DFT results

the aqueous conversion of [Y(NH3)(OH)(H2O)6]²⁺ (dodecahedral, singlet) to [Y(NH3)(OH)(H2O)5]²⁺ (capped octahedral, singlet), balanced by liquid water by LC-ωPBE-D3(BJ)/SMD//B3LYP-D4 with no outer waters (remark: not checked against measurements) → ΔG°(25 °C) -6.6 kJ/mol
Cl atom elimination from InOCl upon gas-phase electron capture to leave the InO⁻ anion by CCSD(T)//ωB97X-D3(BJ) (remark: not checked against measurements) → thermochemical onset at 0 K 0.88 eV
bilayer of WSSe (S-W-Se from the bottom) on MoSSe (Se-Mo-S from the bottom) in AbA CbC stacking, site order bottom to top, uppercase = anion, coherently strained layers by optB86b-vdW (remark: not checked against measurements) → calculated VBM–CBM gap 0.98 eV
the reaction WBr5(g) + 9/2 SiH3CH3(g) → WSi2(s) + 5/2 SiBr2(g) + 27/4 H2(g) + 9/2 CH3(g) by optB88-vdW//rev-vdW-DF2 (remark: this method missed its lab check, putting depositions too far uphill) → reaction energy (electronic) 9.46 eV, free energy change of the reaction at 200 °C, 1 bar of each gas 3.55 eV, free energy change of the reaction at 300 °C, 1 bar of each gas 2.50 eV, free energy change of the reaction at 400 °C, 1 bar of each gas 1.43 eV